DFT results

amorphous TaB2 with one Ta atom replaced by Re, site-averaged by RPBE on r2SCAN geometries (remark: not checked against measurements; a learned potential made the glass) → substitutional formation energy referenced to bulk Re and bulk Ta 1.41 eV
Si/Ti-terminated TiSi(210) with one Ti atom 5.1 Å below the surface replaced by Cu, axes b < c < a by r2SCAN+rVV10 on rescaled rev-vdW-DF2 geometries (remark: the same calculation in rev-vdW-DF2 missed its lab check on pure metals) → ΔE_sub (Cu from Cu(s), Ti to Ti(s)) 3.11 eV
amorphous Ni50Ta50 with one Ta atom replaced by Y, site-averaged by r²SCAN (remark: not checked against measurements; a learned potential made the glass; only 2 sites gave a value) → substitutional formation energy referenced to bulk Y and bulk Ta 1.49 eV
substitutional niobium impurity on a host site 0.7 Å below the stepped (321) face of molybdenum by RPBE on rescaled rev-vdW-DF2 geometries (remark: the same calculation in rev-vdW-DF2 missed its lab check on pure metals) → ΔE_sub (Nb from Nb(s), Mo to Mo(s)) -0.47 eV, ΔE_seg (this site minus the equivalent site at 4.0 Å depth) -0.10 eV
Pd in place of one Ti atom in the top plane of the Ti(0001) surface by r2SCAN+rVV10 on rescaled rev-vdW-DF2 geometries (remark: the same calculation in rev-vdW-DF2 missed its lab check on pure metals; magnetic, but relaxed without spin) → ΔE_sub (Pd from Pd(s), Ti to Ti(s)) -1.48 eV, ΔE_seg (this site minus the equivalent site at 4.5 Å depth) -0.58 eV
Ir substituting for one Si atom 5.4 Å below the Si-terminated (021) surface of TiSi2 in the C49 structure, cell axes ordered a < c < b by rev-vdW-DF2 (remark: this method missed its lab check on pure metals; the real surface would probably be partly covered by its own adatoms) → ΔE_sub (Ir from Ir(s), Si to Si(s)) 0.97 eV
Al/Rh-terminated RhAl(110) with one Rh atom 2.3 Å below the surface replaced by Sc by BEEF-vdW on rescaled rev-vdW-DF2 geometries (remark: the same calculation in rev-vdW-DF2 missed its lab check on pure metals) → ΔE_sub (Sc from Sc(s), Rh to Rh(s)) 1.40 eV, ΔE_seg (this site minus the equivalent site at 4.3 Å depth) -0.90 eV
Co/Si-terminated CoSi(100) with one Si atom 0.6 Å below the surface replaced by Rh by rev-vdW-DF2 (remark: this method missed its lab check on pure metals; the clean slab may be magnetic) → ΔE_sub (Rh from Rh(s), Si to Si(s)) 1.66 eV
one hafnium atom incorporated on the silicon sublattice of ScSi at 2.1 Å below the scandium-terminated (010) face, setting with b > a > c, off-site relaxation of Hf by rev-vdW-DF2 (remark: this method missed its lab check on pure metals; a host atom moved far off its site) → ΔE_sub (Hf from Hf(s), Si to Si(s)) 3.17 eV
substitutional Co at a site 2.3 Å below the Ru(10-11) surface by BEEF-vdW on rescaled rev-vdW-DF2 geometries (remark: the same calculation in rev-vdW-DF2 missed its lab check on pure metals; its moment differs between functionals, so its structure may too; a lower magnetic state may have been missed) → substitutional incorporation energy of Co from its ferromagnetic elemental solid, with the displaced Ru placed in solid Ru 0.47 eV
Ga in place of one Ti atom 5.1 Å below the Si/Ti-terminated Ti5Si3(0001) surface by rev-vdW-DF2 (remark: this method missed its lab check on pure metals) → formation energy of substitutional Ga at the Ti site relative to GaH3(g) − 3/2 H2(g) and Ti(s) 0.24 eV
Zn in place of one Si atom 1.6 Å below the Ni/Si-terminated NiSi(010) surface, axes b < a < c by rev-vdW-DF2 (remark: this method missed its lab check on pure metals) → ΔE_sub (Zn from Zn(s), Si to Si(s)) 0.86 eV, ΔE_seg (this site minus the equivalent site at 5.0 Å depth) 0.16 eV